Computed values

PtPd (P4/nmm), (100) facet, 5.5 Å thick film by PET-OMAD-S (machine-learned potential) -> surface energy γ 2.05 J/m^2